[PBEsol] trigonal SrMgAu2Ge2 [P-3m1] (remark: without LO-TO splitting): ω_max(Γ) = 217 cm-1
[r2SCAN] orthorhombic Pt6Pd5Ga [Immm], (001) surface, 5.8 Å thick film: surface energy σ = 1.86 J/m2
[OFR2] hexagonal Ni3In [P6_3/mmc], Al_In defect, on 1 of 6 sublattice sites: N(E) within ~0.4 eV of EF = 1.034 states/eV per atom, near-EF spin polarization = -25.08 %, largest local spin magnetic moment μ_spin = 0.219 μ_B
[PBEsol] hollandite-type KCr4O8, neutral N_i defect, 26-atom supercell, referenced to the pure elements: formation energy = 3.35 eV